First-principles data

According to GW (G0W0 from r2SCAN), K₃SF in Pm3̄m, #221 has a calculated minimum direct energy gap of 4.615 eV and a median of the energy distribution of optical transitions of 8.325 eV. At the hybrid DFT (HSE06) level, AuAg2InSn4 in P-3m1 shows an E_form of 0.05 eV atom⁻¹.